Simulation summary

## 3C-SiC, Pd(Si), charge state +2, free-carrier scattering neglected
r²SCAN + T-matrix and Boltzmann transport results
remark: this method missed its lab check on dopants that give free carriers; the defect's scattering is probably a little low; may not be converged in the phonon mesh
lattice thermal conductivity at 300 K (1e17 defects/cm³): 500 W/(m K)
lattice thermal conductivity at 300 K (1e18 defects/cm³): 473 W/(m K)
lattice thermal conductivity at 300 K (1e19 defects/cm³): 383 W/(m K)
lattice thermal conductivity at 300 K (1e20 defects/cm³): 206 W/(m K)